Simulation summary

HSE06 hybrid DFT predicts that Ba2ZnSn (Fm-3m) (remark: without LO-TO splitting) has a highest Γ-point phonon frequency of 94 cm⁻¹.